Calculated properties

formula  case  functional  remark  indium-115 isotropic HFC constant [MHz]  ¹¹⁵In anisotropic HF coupling A_aniso (A∥ = A_iso + 2A_aniso) [MHz]
indium phosphide  S dopant on a P site paired with a P vacancy defect, charge +1, spin 1/2, about C1 symmetry, nucleus: In with 3 P at 2.56 to 2.62 Å and 1 In at 3.23 Å, 4.08 Å from the atom with the most spin  r2SCAN on HSE06 geometries  this charge is never the stable one; the isotropic part lacks core polarization; in a test radical the isotropic part was over 25% off the all-electron value  1016  40.3
cubic indium oxide  Ga dopant on an In site paired with a Mo dopant on an In site, charge +2, spin 1/2, on the In site with 6 O at a mean 2.19 Å and the In site with 6 O at a mean 2.19 Å, about C1 symmetry, nucleus: In with 6 O at 2.15 to 2.35 Å, 3.36 Å from the atom with the most spin  r2SCAN on HSE06 geometries  the isotropic part lacks core polarization  87.4  0.81